formula; space group; case; theory; remark; result
gold (Au); #225; F trapped at a vacancy, F coordinated by 12 Au, vacancy formation energy included, F from HF releasing H2; r2SCAN; "not checked against measurements; it has a very soft mode at the vacancy, so its vibrations are rough"; E_sol (with ZPE) 1.59 eV
hydrogenated amorphous carbon (a-C:H) with 36% H (modelled as C96H54); -; reaction C=C + HCl → C(Cl)-CH of one molecule with one C=C bond, at one 1.32 Å bond picked as typical, with the attacked C bonded to 3 C, and the double bond's other C to 1 H and 2 C at angles of 117° and 122° to the bond, at the transition state; r²SCAN+rVV10; the glass is a bond-switching model; "imaginary vibrational frequency with the remaining glass atoms frozen 781 1/cm; distance from the attacked C to the double bond's other C 1.37 Å; C–Cl_mol distance at the attacked C 2.76 Å; separation of the migrating hydrogen from the molecule-derived chlorine 2.25 Å; distance from the double bond's other C to the transferred H 1.35 Å"
zinc blende Zn0.67Mg0.33O with Ti on 4.17% of the cation sites and compensating vacancies on 4.17% of the cation sites; -; stress-free, one quasi-random Zn28Mg16Ti2O48 cell; r²SCAN+rVV10; -; cell volume normalized per cation site 23.64 Å^3
C2H6 adsorbed on the Al/Cu-terminated (001) surface of η2-CuAl, indexed with b < c < a; -; -; r²SCAN+rVV10//rev-vdW-DF2; the same calculation in rev-vdW-DF2 missed its lab check; "energy of adsorption (negative = exothermic) -0.24 eV; reaction energy of formation from gaseous CH4 and gaseous H2 0.56 eV"
amorphous phase of In-Ga-Zn-O with 3:1:1 cation stoichiometry; -; "O atom (bonded to 2 In and 1 Ga; 2.84 Å from the defect) at an O vacancy with one H 2.7 Å away (charge -1; as H on metal; the missing O was bonded to 2 In and 1 Ga; the metals nearest to the vacant site are In at 1.5 Å, Ga at 1.7 Å, In at 2.9 Å, Zn at 3.2 Å and In at 3.3 Å)"; LAK on r²SCAN geometries; "such values missed their lab check; a learned potential made the glass; metals trap two of the electrons, and in HSE06 such forms are almost never as stable as charge +1; includes a lasting rearrangement of the glass"; ¹⁷O quadrupolar coupling constant C_Q 5.62 MHz
substrate-free Hf0.5Zr0.5O2 film with a thickness of 6 cation layers, cut parallel to the (001) plane of the polar Pca21 crystal; -; NH3 coverage of 2 per 26 Å² on each side, polar axis along [001], Hf and Zr on alternating planes, faces identified by the as-cut polarization; r²SCAN+rVV10; "not checked against measurements; the film left that phase as it relaxed, and what it became depends on the search; sensitive to the arrangement of H; the k-mesh can miss a band edge"; "ionization potential (IP) on the positive-polarization side 4.35 eV; ionization potential of the negatively polarized surface 4.36 eV"
amorphous In-Ga-Zn oxide (In:Ga:Zn = 3:2:1); -; "In atom (with a share of the trapped electrons; neighbours O at 2.22, 2.23, 2.27, 2.43 and 2.58 Å; nearest metal Ga at 2.88 Å; 1.66 Å from the defect) at an O vacancy (charge 0; the missing O was bonded to 1 In and 2 Ga; nearest metals In at 1.7 Å, Ga at 1.8 Å, Ga at 2.6 Å, Ga at 3.1 Å and In at 3.8 Å)"; HSE06 ΔSCF on r²SCAN geometries; "not checked against measurements; a learned potential made the glass"; In 3d chemical shift in binding energy, referenced to the average of all In sites in the defect-free film 0.22 eV
Al4AsSb3; #215; Mg_Al, chemically ordered alloy; r²SCAN+rVV10; -; "unpaired-spin count for q = 0 1; unpaired-spin count for q = -1 0.0; Mg site-projected magnetic moment inside the PAW augmentation sphere, defect charge 0 0.01 μB"
clean monoclinic HfO2(-111) surface; -; N atom (bonded to 2 C and Si) of intact adsorbed SiH(NMe2)3, surface coverage 0.76 nm⁻²; r²SCAN ΔSCF on r²SCAN+rVV10 geometries; its lab check passed, but had no case like this; N 1s binding energy (referenced to the vacuum level of the adsorbate-free surface, calibrated to one measured line) 403.37 eV
non-crystalline GeS2; -; reaction Ge-S + H2S → Ge-SH + H-S of one molecule with one Ge-S bond, single 2.14 Å bond picked for low TS energy, attacked Ge 3-fold coordinated by S, leaving S 2-fold coordinated by Ge, bond angle at that S 100°; transition-state theory on r²SCAN+rVV10; "not checked against measurements; a learned potential made the glass; the attacked bond doesn't fully break; no tunnelling or back reaction"; "log10 of the frequency factor in s⁻¹ at 25 °C, zero-point term included 13.9; decadic logarithm of the rate coefficient in s⁻¹ for a molecule in the site neighbouring the bond at 400 °C 6.6; log₁₀ of the pseudo-first-order rate constant per bond in s⁻¹, in equilibrium with gas at 1 bar and 400 °C 6.0; log10 of the frequency factor in s⁻¹ at 400 °C, zero-point term included 13.2; decadic logarithm of the rate coefficient in s⁻¹ for a molecule in the site neighbouring the bond at 900 °C 9.2; log₁₀ of the pseudo-first-order rate constant per bond in s⁻¹, in equilibrium with gas at 1 bar and 900 °C 5.6"
TiF(OH)(H2O)4⁺ (aq); -; doublet state, octahedral geometry; ωB97M-V/SMD//B3LYP-D4 with no outer waters; -; "q_IAO(Ti) 1.41 e; IAO atomic charge of the fluorine ligand -0.61 e; average H2O ligand charge (IAO) 0.16 e; OH ligand charge (IAO) -0.45 e; IAO charge on the most positive H 0.440 e; Ti atomic spin density 0.99"
bare Pt(111); -; ordered monolayer of the alkyne C8H6 (R-C≡CH → RCC* + ½ H2, R = phenyl), 3.75 molecules per nm², 1 per cell; optB88-vdW on rev-vdW-DF2 geometries; "not checked against measurements; noisy by about 0.05 eV"; work function Φ of the uncoated substrate 6.00 eV
H at the coincidence interface of Cu(111) with two sheets of 2H-MoS2; -; one solute atom per 1.04 nm², matched at 19:12 surface cells, rotated by 6.6°, MoS2 strained by -0.2% and -0.2%; r²SCAN+rVV10; "not checked against measurements; an idealized interface, with no sites tried inside the MoS2; includes a transfer of charge that parted faces wouldn't have"; free-surface segregation energy from an interstitial site in bulk Cu (negative if bound), solute on the MoS2 fracture surface 1.18 eV
otherwise H-terminated Si(001)-2×1; -; band of the bend of GeH bonded to three Si (2 modes per cell) at the reacting site after the step H2O(g) → OH* + H* (at the two atoms of one dimer (bare Si and bare Ge)), in-plane cell area of 2.4 nm²; r²SCAN+rVV10; the product may have lower forms; "intensity-weighted harmonic frequency ΣI_iω_i/ΣI_i 558 1/cm; harmonic frequency of the deuterated isotopologue (D replacing H) 399 1/cm"
rhombohedral lanthanum aluminum oxide; #167; Ce_Al, optimal growth conditions for doping, Ce at -2.09 eV and Al at -1.78 eV on a chemical-potential scale where the pure elements are 0; r²SCAN with HSE06 band edges; "not converged with the cell's size; the defect may not keep this charge in a larger cell; not checked against measurements"; E_f(q = -1, EF = E_VBM) 10.38 eV
Si–O bond cleavage by aqueous HF2⁻ in the low-k organosilicate cluster model Si(CH3)(OH)2-OSiH3; -; plus 4 explicit H2O, etchant conc. 1 M, proceeding associatively on a path other than the lowest found; LC-ωPBE-D3(BJ)/SMD//B3LYP-D4; this method missed its lab check; ΔG‡ at 25 °C (maximum rise in G from the reactants or any prior minimum) 61.6 kJ mol⁻¹
tin cluster (n = 3) on a bare TaC(100) substrate; -; lowest total energy among the structures sampled, no cluster-surface reaction; r²SCAN+rVV10; this method missed its lab check; "per-atom dissociation energy of the supported cluster into isolated adatoms 0.02 eV; E_(N−1) + E1 − EN (adsorbed clusters and isolated adatom) -0.02 eV; average binding energy per atom of the supported cluster, free-atom reference (positive = bound) 3.71 eV"
aluminium nitride (AlN); -; S_N–Li_Al complex, charge +1, spin 1, about Cs symmetry, nucleus: N with 4 Al at 1.88 to 1.90 Å, 2.91 Å from the atom with the most spin, mean of 2 alike; r²SCAN on HSE06 geometries; -; "¹⁴N NQCC 0.16 MHz; spin density integrated over the atom's Voronoi cell 0.048 electrons"
clean Cu(111); -; "Cl atom (bonded to 3 Cu of the surface; one of 2 alike) of the adsorbed product of the step SiH2Cl* → SiH2* + Cl* (earlier: SiH2Cl2 dissociates at its bond to Cl), surface coverage 1.14 nm⁻²"; r²SCAN ΔSCF on r²SCAN+rVV10 geometries; "its lab check passed, but had no case like this; the product may have lower forms"; binding energy of the Cl 2p3/2 photoemission line (zero at the Fermi level, calibrated using one measured line) 198.24 eV
the reaction Al(N(CH3)2)2(EtCp)* → Al(N(CH3)2)2* + (EtCp)* on Al-terminated RuAl(100); -; -; r²SCAN+rVV10//rev-vdW-DF2; "the same calculation in rev-vdW-DF2 missed its lab check; an adsorbate's ring lies on the surface, and has nearly left its metal"; activation energy from the adsorbed reactant 0.63 eV
SiO2/Si0.75Ge0.25(001) strained to Si; -; "O atom (bonded to 3 Si at 1.76 to 1.88 Å; 2.6 Å from the defect's centre; 1.6 Å into the Si0.75Ge0.25 from the interface) at interstitial H (charge +1; 0.4 Å into the amorphous SiO2 from the interface) in a stack"; r²SCAN ΔSCF on HSE06 geometries; "atoms' shifts narrowly missed their lab check; one small model of the interface; the alloy is an ordered stand-in; includes a wider rearrangement of the stack; a final state kept from drawing electrons into an empty level"; O 1s core-level shift relative to the same atom in the defect-free structure 2.12 eV
4H-SiC; P63mc; Al on Si's site next to a vacancy of C, in its lowest form at each charge; HSE06; not checked against measurements; "algebraically smallest eigenvalue of Pij, the elastic dipole tensor, in the 0 charge state (positive if the crystal expands) -3.7 eV; middle principal value of the elastic dipole tensor Pij at q = 0 (positive = expands the crystal) -1.5 eV; largest principal value of the elastic dipole tensor in charge state 0 (positive for lattice expansion) 11.2 eV"
alpha-aluminium oxide; #167; Si_Al–Mg_Al complex, charge -1, spin 1/2, about C1 symmetry, nucleus: Si with 3 O at 1.69 to 1.74 Å, part of the defect and with the most spin; HSE06; "this charge is never the stable one; the isotropic part lacks core polarization"; "²⁹Si principal hyperfine coupling constant (smallest in magnitude) -2445 MHz; ²⁹Si hyperfine parameter A2 (principal values ordered by magnitude) -2446 MHz; ²⁹Si principal hyperfine coupling constant of largest magnitude -2591 MHz"
Ga/V co-doped tetragonal ZrO2 (P42/nmc) with 3.12% Ga and 3.12% V on the cation sites; -; relaxed lattice parameters and positions (zero stress), one Zr30GaVO64 SQS, no configurational averaging; r2SCAN; not checked against measurements; computed band gap Eg (counting any defect levels) 2.80 eV
initially bare Ir(100), after adsorbing 6.8 I per nm²; -; 1.18 nm² cell; r²SCAN+rVV10; from a provisional projection; "back-bond strength as mean ICOHP before modification, Ir–Ir bonds that stay intact at surface Ir bonding to 1 added I -1.62 eV; mean ICOHP of the intact Ir–Ir back bonds after modification, for surface Ir bonded to 1 added I -1.56 eV"
bare Si0.5Ge0.5(100) slab with surface dimers buckled in a p(2 × 2) pattern; -; "O atom (in O3Ru; bonded to Ru, and to Si of the surface) of reacted RuO4 (split into ORu (on Ge and Si), 2 × O (on Ge and Si) and O (on Si)), surface coverage 0.82 nm⁻²"; r²SCAN ΔSCF on r²SCAN+rVV10 geometries; "its lab check passed, but had no case like this; one random arrangement of the alloy; other products may be lower"; O 1s binding energy (referenced to the vacuum level of the adsorbate-free surface, calibrated to one measured line) 534.14 eV
amorphous phase of In-Ga-Zn-O with 4:1:1 cation stoichiometry; -; "Zn atom (with a share of the trapped electrons; neighbours O at 1.98, 2.04 and 2.05 Å; nearest metal Ga at 2.44 Å; 3.76 Å from the defect) at interstitial H (charge -1; as a hydroxyl; nearest metals Zn at 2.4 Å, In at 2.7 Å, In at 3.1 Å, Ga at 3.1 Å and Ga at 3.2 Å)"; LAK ΔSCF on r²SCAN geometries; "not checked against measurements; a learned potential made the glass; it may ionize in a larger cell; metals trap two of the electrons, and in HSE06 such forms are almost never as stable as charge +1; includes a lasting rearrangement of the glass; without the cell's charged background, about 0.2 eV higher per unit of positive charge"; Zn 2p chemical shift in binding energy, referenced to the average of all Zn sites in the defect-free film -0.51 eV
bare (0001) facet of β-phase Si3N4; -; "band of the antisymmetric C-H stretch of CH3 bonded to Si (the higher in wavenumber of 2 such; 2 modes per cell) at the reacting site after the step SiMe3(NMe2) → SiMe3* + NMe2*, in-plane cell area of 1.5 nm²"; rev-vdW-DF2; the product may have lower forms; mean length of the bonds involved in the stretch 1.093 Å
the reaction H2* → 2 H* on Si-terminated tetragonal WSi2(112) precovered with 8.0 Cl per nm²; -; 1.24 nm² cell; rev-vdW-DF2; "this method missed its lab check on clean surfaces' barriers; the surface itself rearranges; the layer has a lower arrangement that the search missed; may include a further rebuilding of the surface; the saddle is mainly another motion than the bond's breaking"; activation energy from the adsorbed reactant 0.68 eV
sublimation 1/2 Al2(hmds)2(Me)2(NH2)2(s) → AlC7H23N2Si2(g); -; molecular crystal, space group P21/c, Z = 2 in the primitive cell, hypothetical structure based on the Ga analogue; r²SCAN+rVV10//rev-vdW-DF2; the same calculation in rev-vdW-DF2 missed its lab check on differences between like compounds; "magnitude of the static lattice energy (vibrations neglected) 197.6 kJ mol⁻¹; ΔH_subl at T = 298 K 190.0 kJ mol⁻¹"
amorphous Hf2Si2O5N2; -; reaction Si-N + H2 → Si-H + H-N of one molecule with one Si-N bond, at one 1.71 Å bond picked for a low transition state, with the attacked Si bonded to 2 O and 2 N, and the leaving N to 1 Si and 3 Hf at angles of 84°, 123° and 134° to the bond, before the molecule comes; r²SCAN+rVV10; a learned potential made the glass; "QTAIM charge of the attacked Si center 3.17 e; QTAIM charge of the leaving N atom -1.94 e"
ZnO (P63mc) with Re on 2.78% of the Zn sites (1.2×10²¹ cm⁻³); -; periodic array of neutral dopants, at the undoped r2SCAN lattice, site symmetry 1, no spin-orbit coupling; LAK on r²SCAN geometries; "not checked against measurements; another form is close in energy, and other methods may prefer it; the conduction band edge is ill-defined"; "spin-down (minority) shift on doping of the lowest branch of the split conduction band edge -0.502 eV; spectral weight, lowest split CBM level (minority spin) 54 %; ΔE on doping, 2nd-lowest split CBM level (minority spin) 0.603 eV; minority-spin spectral weight of the second-lowest CBM sublevel 41 %"